First-principles data

NbW4S8Se2 in Cm, neutral W vacancy (next to 4 S and 2 Se), 30-atom cell by r²SCAN+rVV10 -> density of states N(E) averaged over approximately EF ± 0.4 eV 0.320 states/eV per atom
YRh4Ga2Al in R-3m, Al_Rh^{0} center (14-fold site), pure-element reservoirs, 32-atom supercell by r²SCAN+SOC (remark: doubtful: it includes the strain energy of another functional's geometry) -> E_f 1.4 eV
Fe2Ge in I4/mmm by r2SCAN -> volume per atom 13 Å³/atom
Ti4TaAl5 (1 1 0) surface in P2/m, t_film = 5.2 Å by r²SCAN+SOC -> density of states N(E) averaged over approximately EF ± 0.2 eV 1.176 states/eV per atom